crystal	case	theory	remark	result
surface reaction SiF3CH3_ads → CH3_ads + SiF3_ads on NbSi2(10-12), Si termination	-	r2SCAN+rVV10//rev-vdW-DF2	not checked against measurements	reaction energy for separately adsorbed reactants and products -0.39 eV
pristine Ru(0001)	reaction Hf(NMe2)4 → C8H23HfN4* + H* (by C-H scission; Hf(NMe2)4 = tetrakis(dimethylamido)hafnium) at a full inhibitor layer of methanesulfonic acid (bound by MeSO3H → CH3SO3* + ½ H2; 5.7 per nm²), 1.57 nm² supercell	optB88-vdW//r2SCAN+rVV10	not checked against measurements; a product has no bond to the surface, and might desorb; includes a rearrangement of the surface; the inhibitors move aside, over an unknown barrier	adsorbed-product state energy with respect to the isolated reactants -1.92 eV